| crystal | space group | system | theory | remark | net magnetic moment μ [μB/atom] |
|---|---|---|---|---|---|
| rubidium sodium manganese fluoride Rb2NaMnF6 | - | slab cut parallel to the (100) plane, ~12 Å thick, outermost F replaced by Cl | hybrid DFT (HSE06) | - | 0.4 |
| cobalt aluminum boride Co4AlB | I422, no. 97 | - | OFR2 | - | 0.8 |
| yttrium iron fluoride YFeF6 | Fm-3m, no. 225 | (001) surface, film thickness 12.3 Å | DFT (r2SCAN) | - | 0.6 |
| ScTi5Co6 intermetallic | Immm, no. 71 | (001) surface, film thickness 6.3 Å | DFT (r2SCAN) | doubtful | 0.1 |
| L12 Fe3Ni (111) | Pm-3m, no. 221 | film thickness 8.0 Å | WC | - | 1.9 |
| FeCo4Ni8 intermetallic | C2/m, no. 12 | - | DFT-PBEsol | - | 1.1 |
| Fe5Co3Pd2 intermetallic | P4/mmm, no. 123 | (110) surface, film thickness 7.7 Å | DFT-PBEsol | - | 2.0 |
| BaFe2Si2 | I4/mmm | (101) surface, 7.6 Å film | DFT (LDA) | doubtful: the result may owe much to the strain of another method's geometry | 0.7 |
| manganese aluminum germanide MnAl2Ge | Cmcm, no. 63 | (001) surface, film thickness 7.9 Å | DFT (LDA) | - | 0.1 |
| Ti3TaCoAl5 intermetallic | P4mm, no. 99 | (110) surface, film thickness 4.0 Å | hybrid DFT (HSE06) | - | 0.4 |
| hafnium iron germanide HfFe4Ge2 | P42/mnm, no. 136 | (100) surface, film thickness 3.5 Å | DFT (r2SCAN) | - | 1.4 |
| CrIrGa2 | Fm-3m | (110) surface, 4.3 Å film | DFT (r2SCAN) | - | 1.0 |